Computed values

Au<sub>2</sub>In<sub>6</sub>Sn (P-3m1), neutral Sn vacancy defect, 36 atoms per supercell, pure elements as reference; PET-MAD-S 1.6 (machine-learned potential); energy of formation 0.36 eV
γ-MoNi<sub>3</sub> (0 0 1) surface, film thickness 13.2 Å; AM05 (remark: doubtful: it includes the strain energy of another functional's geometry); γ<sub>surf</sub> 3.28 J/m2
GeS<sub>2</sub> (germanium(IV) sulfide) (Fdd2), In-on-Ge substitution (site 1 of 2), on 1 of 12 sublattice sites; DFT-PBEsol (remark: doubtful: the moment doesn't fit the electron count, so bands are partly filled on this k-mesh); net magnetic moment of the simulation cell (spin only) 0.899 Bohr magnetons; maximum local spin moment 0.083 Bohr magnetons
Y2Rh2Zn (Immm), (100) surface, 10.2 Å film; HISS; calculated energy band gap 0.00 eV
MgLa<sub>2</sub>GeO<sub>6</sub> (R-3), Pb-on-La substitution, on 1 of 6 sublattice sites; PBEsol+D3; net magnetic moment of the simulation cell (spin only) 0.992 Bohr magnetons; maximum local spin moment 0.204 Bohr magnetons
GaAl<sub>2</sub>P<sub>2</sub>Sb (Cm); DFT-PBEsol (remark: doubtful); harmonic mean of the directional hole effective masses 0.388 m_0
MnAu<sub>2</sub>Sn<sub>6</sub> (0 0 1) surface (Immm), film thickness 14.3 Å; DFT (r2SCAN) (remark: doubtful: it includes the strain energy of another functional's geometry); γ<sub>surf</sub> 0.49 J/m2
Ti<sub>4</sub>Ru<sub>2</sub>Fe<sub>4</sub>Ir<sub>2</sub>Zn<sub>3</sub>Ga (Fmm2); DFT (r2SCAN) (remark: doubtful: it includes the strain energy of another functional's geometry); E<sub>form</sub> -0.34 eV/atom
A15 Nb3Ge (Pm-3n); TM (remark: doubtful: the average over energy may be far from the value at the Fermi level itself, and can even change the other way); N(E) within ~0.4 eV of E<sub>F</sub> 1.118 states/eV per atom
Ba2UCu2S5 (C2/m), neutral Li interstitial, 30-atom cell; DFT-PBEsol; largest host-atom relaxation distance 0.346 Å
Cu<sub>5</sub>Al, (10-10) thin film, ~8 Å thick ({11-20} of the parent hexagonal lattice), outermost Cu replaced by Ru; DFT (r2SCAN); WF 4.82 eV
Cs4IrS4 (C2/m); DFT (LDA) (remark: not the ground state; doubtful: it includes the strain energy of another functional's geometry); E<sub>form</sub> -1.00 eV/atom
Lu<sub>2</sub>MoO<sub>6</sub> (1 0 1) surface (I-42m), film thickness 3.9 Å; DFT (r2SCAN); electron affinity (EA) 3.15 eV
KAlSiO<sub>4</sub> (I-4), neutral Al vacancy defect, 28 atoms per supercell; DFT-PBEsol; net magnetic moment of the simulation cell (spin only) 3 Bohr magnetons; maximum local spin moment 0.464 Bohr magnetons
LaSb5O12 (R-3m), Pb substituting for Sb (6-fold site), 1 in 10; DFT (r2SCAN) (remark: doubtful); ΔE<sub>sub</sub> 4.33 eV
Ta5Nb3W8 (Cmm2), Hf substituting for Ta (site 5 of 5), 10% Hf; DFT (r2SCAN); lattice parameter along the a axis 3.226 Å; cell length b 4.604 Å; cell length c 36.33 Å; average bond length at the dopant site (8 nearest neighbors) 2.829 Å; change in cell volume per atom 0.520 %
Y<sub>5</sub>Sn<sub>3</sub> (P6<sub>3</sub>/mcm), Sr-on-Y substitution (15-fold site), on 1 of 20 sublattice sites; DFT (r2SCAN); ΔE<sub>sub</sub> 0.63 eV
Pb<sub>2</sub>SnS<sub>3</sub> (0 1 0) surface (Pmmn), film thickness 12.4 Å; HISS; electron affinity (EA) 2.82 eV
Ti<sub>8</sub>N<sub>4</sub>O (P-4m2), C-on-N substitution (site 2 of 3), on 1 of 8 sublattice sites; PET-OMat-S (machine-learned potential); ΔE<sub>sub</sub> 1.76 eV
Cu<sub>8</sub>GaSi<sub>2</sub> (Immm); hybrid DFT (HSE06); N(E) within ~0.4 eV of E<sub>F</sub> 0.221 states/eV per atom
HfGa2-type TiAl<sub>2</sub>, Mg-on-Ti substitution, 5% Mg doping; hybrid DFT (HSE06); N(E) within ~0.4 eV of E<sub>F</sub> 0.322 states/eV per atom
MgSn<sub>4</sub>ZnO<sub>6</sub>, neutral antisite Zn on the Sn sublattice (site 2 of 4) in a sheet, 36 atoms per supercell; DFT-PBEsol (remark: doubtful); electron affinity (EA) 2.71 eV
Fe<sub>2</sub>Ni<sub>5</sub> (0 0 1) surface (C2/c), film thickness 12.7 Å; r2SCAN+rVV10; N(E) within ~0.2 eV of E<sub>F</sub> 0.892 states/eV per atom; spin polarisation near the Fermi level -66.67 %; maximum local spin moment 3.303 Bohr magnetons
CsNaTiO<sub>3</sub> (Cmcm), vanadium-on-Ti substitution, on 1 of 8 sublattice sites; hybrid DFT (HSE06); lattice parameter along the a axis 6.007 Å; cell length b 11.37 Å; cell length c 5.597 Å; average bond length at the dopant site (5 nearest neighbors) 1.897 Å; change in cell volume per atom -0.130 %